Compound & System & Functional & Remark & Average cation Bader charge in cation layer 1 (counted from the surface with the higher vacuum level) [e] & Average cation Bader charge in cation layer 2 (counted from the surface with the higher vacuum level) [e] & Average cation Bader charge in cation layer 3 (counted from the surface with the higher vacuum level) [e] & Average cation Bader charge in cation layer 4 (counted from the surface with the higher vacuum level) [e] & Average cation Bader charge in cation layer 5 (counted from the surface with the higher vacuum level) [e] & Average cation Bader charge in cation layer 6 (counted from the surface with the higher vacuum level) [e] \\
\hline
free-standing (100) slab of cubic (Fm-3m) ZrO$_{2}$ with 6 cation layers & H$_{2}$O adsorbed on both faces, 2 per 26 Å² on each & r²SCAN+rVV10 & not checked against measurements; the film left that phase as it relaxed, and what it became depends on the search; sensitive to the arrangement of H & 2.71 & 2.68 & 2.69 & 2.70 & 2.68 & 2.72 \\